{"formula": "ZnSe (110) with an Au3Cu overlayer", "xc": "r2SCAN", "interface energy [J/m²]": 0.93}
{"formula": "Si (110) with a WSi2 overlayer, with Y segregated at the interface", "xc": "r2SCAN", "interface energy [J/m²]": 1.16}
{"formula": "TiSb2 on Ge(110)", "xc": "r2SCAN", "interface energy [J/m²]": 0.94}
{"formula": "Ga2AsSb (110) with a NiAl overlayer", "xc": "r2SCAN", "interface energy [J/m²]": 1.23}
{"formula": "AlAs (001) with a Ca overlayer", "xc": "r2SCAN", "interface energy [J/m²]": -2.31}
{"formula": "6H-SiC (0001) with an YIr2 overlayer", "xc": "r2SCAN", "interface energy [J/m²]": 1.39}
{"formula": "GaN (000-1) with a HfRu overlayer", "xc": "r2SCAN", "interface energy [J/m²]": 1.85}
{"formula": "Ru on AlAs(110)", "xc": "r2SCAN", "interface energy [J/m²]": 1.39}